Simulation summary

Crystal, Symmetry, Case, Method, Remark, Energy of substitution [eV]
rocksalt indium phosphide, -, "Al at the In position (Al(In)), 1 out of 16", r2SCAN+D4, -, -0.34
Ti2ZnSb3, "P-4m2, tetragonal", "Au at the Zn position (Au(Zn)), 1 out of 4", MS-B86bl, doubtful: it includes the strain energy of another functional's geometry, -0.11